Crystal & Symmetry & System & Method & Specific surface energy [J m⁻²] \\
\hline
Cu2Ta4O11 & C2/c & (111) surface & r2SCAN+U & 1.19 \\
tetragonal ZnHgSiSe$_{4}$(121) slab & I-4 & - & r2SCAN+rVV10 & 0.48 \\
CaPt4Sn12 & Im-3 & (301) surface & r2SCAN & 0.80 \\
ScSnSe3 & P-31m & (0001) surface & r2SCAN+rVV10 & 0.13 \\